Simulation summary

HSE12 predicts that a film, in (110) orientation, of SrSiAs2 (≈10-Å-thick layer with the outermost As substituted by Bi, indices in the ordered crystal's lattice basis) has a computed band gap Eg of 1.5 eV. PBEsol gives a B substitutional on C (B_C) (site 4 of 6) in Sn2Si5C6Ge (space group R3m) (1 out of 18) (remark: doubtful: it relaxed to a cell whose proportions differ from the given one's by over 8%) a substitutional energy of -0.3 eV.